Calculated properties

| Compound | Symmetry | Method | Relative total energy (Ia-3 phase taken as zero) [meV per atom] |
|---|---|---|---|
| In2O3 | Pbcn | DFT (PBEsol) | 39.03 |